formula, symmetry, system, theory, remark, isotropic hyperfine coupling constant of ¹⁸¹Ta [MHz]
HfZrO4, Pc, "Ga on Hf's site next to Ta on Hf's site, polar orthorhombic phase, Hf and Zr in alternate (001) planes, charge +1, spin 1/2, about C1 symmetry, nucleus: Ta with 7 O at 1.92 to 2.27 Å, part of the defect, 4.22 Å from the atom with the most spin", DD-PBE0 on HSE06 geometries, "transition-metal guests' couplings missed their lab check; a lower, rearranged state exists; the PAW potential made test molecules' isotropic parts too large; the isotropic part lacks core polarization", 0.21
hafnium(IV) oxide (HfO₂), Pca2₁, "defect pair of a Ta dopant on a Hf site and a C dopant on an O site, charge 0, spin 1/2, on the O site with 3 Hf at a mean 2.10 Å, about C1 symmetry, nucleus: Ta with 1 C at 1.96 Å and 6 O at 2.04 to 2.25 Å, part of the defect, 1.96 Å from the atom with the most spin", PBEsol on HSE06 geometries, "transition-metal guests' couplings missed their lab check; this charge is never the stable one; much of the isotropic part may be the PAW potential's error; the PAW potential made test molecules' isotropic parts too large; the electron may be partly the host's own; the orbital term is left out, and may be large; the isotropic part lacks core polarization", -43.2